When an O atom (bonded to 2 In, 1 Ga and 1 Zn; 2.84 Å from the defect) at an O vacancy holding two H (charge +2; as one H on metal and a hydroxyl; the missing O was bonded to 1 In, 1 Ga and 1 Zn; nearest metals Zn at 1.9 Å, In at 2.1 Å, Ga at 2.7 Å, Zn at 3.4 Å and Zn at 3.4 Å) in InGaZnO4 (amorphous, low density, 5.53 g/cm³) is calculated with r²SCAN (remark: not checked against measurements; a learned potential made the glass; without the cell's charged background, about 0.2 eV higher per unit of positive charge; with the core hole its sign may differ), the initial-state O 1s binding-energy shift (relative to its element's mean in the defect-free film) is 0.39 eV and the initial-state O 1s binding-energy shift (relative to the same atom without the defect) is 0.11 eV.